Computed values

Calculations on a C atom (in C7H9Ru; bonded to H, 2 C and Ru; one of 4 alike) of the adsorbed product of the step O-H* + Ru(EtCp)(dmpd) → O-Ru(EtCp)* + Hdmpd (dmpd = 2,4-dimethylpentadienyl) on (101)-oriented α-cristobalite SiO2 with a single-silanol surface concentration of 4.9 × 10¹⁴ cm⁻² (coverage 0.61 per nm²) with HSE06 ΔSCF on r2SCAN+rVV10 geometries (remark: its lab check passed, but had no case like this; the product may have lower forms) yield a core-level C 1s binding energy (from the vacuum level of the adsorbate-free surface, calibrated to one measured line) of 290.47 eV.